- InGaZnO<sub>4</sub> in a low-density amorphous state at 5.24 g/cm³, O atom (of a hydroxyl; neighbours In at 2.11 Å (which has 5 O), Zn at 2.17 Å (4 O), Zn at 2.19 Å (4 O); H at 0.973 Å; 0.97 Å from the defect) at interstitial H (charge +1; as a hydroxyl; nearest metals In at 2.6 Å, Zn at 2.7 Å, Zn at 2.7 Å, Zn at 2.7 Å and Ga at 3.3 Å): DFT-r2SCAN (remark: such values missed their lab check; a learned potential made the glass) ¹⁷O quadrupole coupling constant (C_Q) -5.81 MHz, asymmetry parameter η of the electric field gradient tensor 0.64